DFT (PBEsol) predicts that zinc blende AlAs (F-43m, No. 216) (biaxially strained by +1.5% in the (110) plane) has an E_strain of 4.638 meV/atom and a half-trace of the in-plane stress tensor (compression negative) of 2.162 GPa.
DFT-LDA gives Y2Ni2Ga (Immm, No. 71) (biaxially strained by +1.5% in the (001) plane) a volume of 17.3 Å³/atom.
DFT (PBEsol) predicts that K3TlIn2I6 (Cm, No. 8) has an ε(0) of 10.9.
hybrid DFT (HSE06) predicts that TiNb2Ru3 (P4/mmm) (remark: doubtful: it includes the strain energy of another functional's geometry) has an E_form of -0.54 eV/atom.
DFT (r2SCAN) gives BaHN (Pnma, No. 62) a calculated density of 4.746 g/cm^3, a mean nearest-neighbour distance of 1.543 Å, a unit cell dimension a of 8.072 Å, a b of 4.129 Å, a c-axis length of 6.397 Å and an average of the 8 shortest interatomic distances from the Ba site of 2.911 Å.
DFT (r2SCAN) predicts that AuAsO2 (P21/m, No. 11) (biaxially strained by -0.8% in the (001) plane) (remark: doubtful: this method may have relaxed the cell to another structure than the given one) has an ε(0) of 11.8.
hybrid DFT (HSE06) gives W6PtAl (Pm-3, No. 200) (remark: without LO-TO splitting) a highest-frequency Γ mode without LO–TO splitting of 341 cm-1.
DFT (r2SCAN) gives CsRb2Ir3Se6 (Cm) a lowest ω_opt(Γ) (< 0 if imaginary) of 64.59 cm-1.
hybrid DFT (HSE06) gives SrRhNiGa2 (I-4m2, No. 119) a lowest ω_opt(Γ) (< 0 if imaginary) of 114.7 cm-1.
PBEsol+D3(BJ) gives GaAlAsSb (Pmc21, No. 26) (biaxially strained by +1% in the (100) plane) a lowest ω_opt(Γ) (< 0 if imaginary) of 43.97 cm-1.
DFT (PBEsol) gives BeZnTe2 (R3m, No. 160) (biaxially strained by -1.2% in the (0001) plane) a volume of 24.5 Å³/atom.
DFT (r2SCAN) gives CdLuAlSe3Te (P1) a calculated density of 5.271 g/cm^3, a mean nearest-neighbour distance of 2.509 Å, a unit cell dimension a of 5.879 Å, a b of 5.924 Å, a c-axis length of 7.373 Å and an average of the 4 shortest interatomic distances from the Lu site of 2.731 Å.
DFT (r2SCAN) gives Ga2Al5P4Sb3 (R3m, No. 160) a unit cell dimension a of 4.073 Å, a c-axis length of 70.19 Å, a calculated density of 3.771 g/cm^3 and a mean nearest-neighbour distance of 2.441 Å.
SevenNet-l3i5 (machine-learned potential) gives Rb2GeF2Cl4 (I4/mmm) (remark: without LO-TO splitting) a highest-frequency Γ mode without LO–TO splitting of 537 cm-1.
DFT-LDA gives MgZr3N (Pm-3m, No. 221) a density of states within about 0.2 eV of the Fermi energy of 0.464 states/eV per atom, a Hill shear modulus of 73.72 GPa, a VRH Young's modulus of 188.8 GPa, an elastic constant C11 of 250.5 GPa, an elastic constant C12 of 89.58 GPa and an elastic constant C44 of 69.54 GPa.
DFT-LDA gives Ti2Zr4N3 (Cm) (remark: doubtful: it includes the strain energy of another functional's geometry) an E_form of -1.60 eV/atom.
r2SCAN+rVV10+SOC gives In4PAsSb2 (R3m) (at 0.5 GPa) a volume of 30.3 Å³/atom.
MACE-MPA-0 (machine-learned potential) gives Zr2TaSn (Cmcm, No. 63) an incompressibility of 131 GPa.
DFT (PBEsol) gives Sr2TiSnO6 (I4/m, No. 87) a maximum phonon frequency at Γ (simulation cell) of 785.1 cm-1.
PET-MAD-S 1.6 (machine-learned potential) gives Ga2AlN2As (P3m1, No. 156) (at 2 GPa) a volume of 14.0 Å³/atom.
hybrid DFT (HSE06) gives MgScAg2 (Fm-3m) a volume of 19.2 Å³/atom.
SevenNet-0 (machine-learned potential) predicts that Li3AgBr4 (I-42m, No. 121) has an incompressibility of 22 GPa.
DFT-LDA predicts that TaRuCo (P63/mmc) has an E_form of -0.33 eV/atom.
DFT (PBEsol) predicts that AgCdGaSe3 (Cm, No. 8) has an E_form of -0.44 eV/atom.
DFT (r2SCAN) gives Zr3Ti5N4 (Imm2, No. 44) a calculated density of 5.737 g/cm^3, a mean nearest-neighbour distance of 2.120 Å, a unit cell dimension a of 6.266 Å, a b of 7.005 Å, a c-axis length of 7.506 Å and an average distance from Zr to its 3 nearest neighbors of 2.234 Å.
DFT (r2SCAN) gives CdY4Se7 (Cm, No. 8) an E_form of -1.92 eV/atom.
hybrid DFT (HSE06) predicts that AgGaCl3Br (P1, No. 1) (uniaxial strain ε = +1% along [100]) (remark: doubtful: two programs disagree under PBEsol) has a b of 6.230 Å.
hybrid DFT (HSE06) gives CuCd2GaS4 (I-4, No. 82) an average electron effective mass of 0.17 m_e.
rev-vdW-DF2 gives IrAl3 (P2/c, No. 13) (remark: doubtful: it includes the strain energy of another functional's geometry) an E_form of -0.44 eV/atom.
vdW-DF3-opt2 gives Sc2HfPd (P4/mmm) an E_form of -0.43 eV/atom.
r2SCAN+D3(BJ)-ATM gives PdGaSn (F-43m, No. 216) (lattice parameters set to PdAlSn values) a density of states within about 0.2 eV of the Fermi energy of 0.302 states/eV per atom and a mean Fermi speed of 11.15 10⁵ m/s.
DFT (r2SCAN) gives Rb2LaBiTe4 (P2/m, No. 10) a unit cell dimension a of 8.111 Å, a b of 4.678 Å, a c-axis length of 8.934 Å, a calculated density of 5.290 g/cm^3, a mean nearest-neighbour distance of 3.322 Å and a lattice parameter β (conventional cell) of 107.6 degrees.